Calculated properties

| formula | symmetry | theory | volume [Å³ per atom] |
|---|---|---|---|
| C10H8N2O2Se | P-1 | rVV10 | 10.3 |